| Crystal | Symmetry | Functional | E_surf [J/m^2] |
|---|---|---|---|
| (311)-oriented VTc₂Ge surface | Fm3̄m | r²SCAN+rVV10 | 3.05 |